Simulation summary

## amorphous In-Ga-Zn oxide (In:Ga:Zn = 1:3:2), O atom (neighbours Ga at 1.85 Å (which has 4 O), Ga at 1.90 Å (4 O), Zn at 2.19 Å (5 O), Ga at 2.26 Å (5 O); 3.11 Å from the defect) at an O vacancy with one H 3.9 Å away (charge -1; as H on metal; the missing O was bonded to 1 Ga and 3 Zn; the metals nearest to the vacant site are Ga at 1.6 Å, Zn at 1.6 Å, Ga at 2.0 Å, Ga at 3.2 Å and Ga at 3.3 Å)
HSE06 ΔSCF on r2SCAN geometries results
remark: not checked against measurements; a learned potential made the glass; it may ionize in a larger cell; metals trap two of the electrons, and in HSE06 such forms are almost never as stable as charge +1; without the cell's charged background, about 0.2 eV higher per unit of positive charge
core-electron binding energy shift ΔCEBE of O 1s from the O mean in the defect-free film: -0.05 eV

## a-ZrO2-coated a-Al2O3, O atom (bonded to 3 Zr at 2.02 to 2.15 Å; 2.8 Å from the defect's centre; 4.3 Å into the amorphous ZrO2 from the interface) at an O vacancy (charge +2; 5.6 Å into the amorphous ZrO2 from the interface) in a stack
HSE06 ΔSCF results
remark: atoms' shifts narrowly missed their lab check; one small model of the interface; includes a wider rearrangement of the stack
O 1s core-level shift with respect to the mean binding energy in the interior of a-ZrO2 without the defect: 0.15 eV

## a-InGaZnO4 obtained at a quenching rate of 270 K ps⁻¹, O atom (of a hydroxyl; neighbours Zn at 2.04 Å (which has 5 O), Zn at 2.06 Å (4 O), In at 2.21 Å (5 O); H at 0.984 Å; 0.98 Å from the defect) at two interstitial H from a split H2 (charge 0; as one H on metal and a hydroxyl; the metals nearest to either H are Zn at 1.7 Å, In at 2.1 Å, Zn at 2.5 Å, Zn at 2.5 Å and In at 2.7 Å)
r2SCAN ΔSCF results
remark: a learned potential made the glass
core-electron binding energy shift ΔCEBE of O 1s from the O mean in the defect-free film: 1.53 eV

## indium zinc oxide (amorphous, 5 In per 1 Zn), O atom (neighbours Zn at 1.99 Å (which has 4 O), In at 2.09 Å (6 O), In at 2.18 Å (5 O), In at 2.41 Å (6 O); 2.6 Å from the defect) at interstitial H (charge -1; as H on metal; nearest metals In at 1.9 Å, In at 2.0 Å, In at 2.9 Å, In at 3.1 Å and In at 3.3 Å)
HSE06 ΔSCF on r2SCAN geometries results
remark: not checked against measurements; a learned potential made the glass; usually not the lowest form at this charge; includes a lasting rearrangement of the glass; without the cell's charged background, about 0.2 eV higher per unit of positive charge
core-electron binding energy shift ΔCEBE of O 1s from the O mean in the defect-free film: -0.29 eV

## HfO2/SiO2 on Si0.5Ge0.5(001) strained to Si, O atom (bonded to 2 Si at 1.67 to 1.69 Å and 1 Hf at 2.48 Å; 0.6 Å into the amorphous SiO2 from the SiO2/HfO2 interface nearest the channel's lower face) in a stack
HSE06 ΔSCF results
remark: atoms' shifts narrowly missed their lab check; one small model of the interface; the alloy is an ordered stand-in
O 1s core-level shift (CLS) from the average BE inside the amorphous SiO2 covering the channel's upper face: 0.51 eV

## bare W(110), O atom (in C11H10Co2O5; bonded to C, and to W of the surface; one of 2 alike) of the adsorbed product of the step CCTBA → CO* + C11H10Co2O5* (CCTBA dissociates at its Co-C bond), coverage 0.88 per nm²
PBEsol ΔSCF on r2SCAN+rVV10 geometries results
remark: not checked against measurements; the product may have lower forms
ΔE_B(O 1s) + Φ(adsorbate-free surface), relative to gaseous Co2(CO)6(HC≡CtBu), O bonded to C: -3.67 eV

## gallium zinc oxide (amorphous, 1 Ga per 2 Zn), O atom (neighbours Zn at 1.91 Å (which has 4 O), Zn at 1.96 Å (3 O), Zn at 2.00 Å (4 O), Zn at 2.14 Å (4 O); 2.91 Å from the defect) at an O vacancy (charge +2; the missing O was bonded to 3 Zn; nearest metals Zn at 1.8 Å, Zn at 1.9 Å, Ga at 3.0 Å, Ga at 3.1 Å and Ga at 3.2 Å)
HSE06 ΔSCF on r2SCAN geometries results
remark: not checked against measurements; a learned potential made the glass; includes a lasting rearrangement of the glass; without the cell's charged background, about 0.2 eV higher per unit of positive charge
core-electron binding energy shift ΔCEBE of O 1s from the O mean in the defect-free film: 0.08 eV

## α-aluminum oxide, defect pair of a C-on-Al substitution and a Zr-on-Al substitution (C_Al–Zr_Al), charge +2, atom: O with 1 C at 1.30 Å and 1 Al at 2.01 Å, 1.3 Å from the defect
r2SCAN ΔSCF results
remark: such values missed their lab check
change in oxygen 1s binding energy from its perfect-crystal value: 3.15 eV
initial-state O 1s binding-energy shift with respect to the pristine crystal: 3.25 eV
screening contribution to the O 1s binding-energy shift with respect to the pristine crystal: -0.10 eV